{"formula": "CsTl4I5", "sg": "R-3m", "xc": "r²SCAN+rVV10", "enthalpy of formation [eV/atom]": -0.92}
{"formula": "Li2YBiI6", "sg": "P21/m", "xc": "r²SCAN+D4", "enthalpy of formation [eV/atom]": -1.22}
{"formula": "Gd3Nb2N6", "sg": "I4/mmm", "xc": "r2SCAN", "enthalpy of formation [eV/atom]": -1.49}
{"formula": "InOsO4", "sg": "I41md", "xc": "r2SCAN", "enthalpy of formation [eV/atom]": -1.38}
{"formula": "Fe3Al2Si3O12", "sg": "Cc", "lab value": "Fe3Al2Si3O12 (almandine, Ia-3d): formation enthalpy -1267.2 kcal/mol", "xc": "r²SCAN+U", "enthalpy of formation [eV/atom]": -2.71}
{"formula": "eta-Ta2N3", "xc": "r2SCAN", "enthalpy of formation [eV/atom]": -1.24}
{"formula": "Nb2Mo2O11", "sg": "C2/m", "xc": "r2SCAN", "enthalpy of formation [eV/atom]": -2.43}
{"formula": "matlockite-type barium fluorochloride", "sg": "P4/nmm", "xc": "r²SCAN0", "enthalpy of formation [eV/atom]": -3.72}
{"formula": "Cs2K2Ni3In5", "sg": "P-3m1", "xc": "r2SCAN", "enthalpy of formation [eV/atom]": -0.18}
{"formula": "magnesium pyrosulfate", "sg": "C2", "xc": "HSE06", "enthalpy of formation [eV/atom]": -1.69}
{"formula": "NaW2O6", "sg": "Cmcm", "xc": "r2SCAN", "enthalpy of formation [eV/atom]": -2.23}
{"formula": "HfMoI7", "sg": "Cm", "xc": "r²SCAN+rVV10", "enthalpy of formation [eV/atom]": -0.73}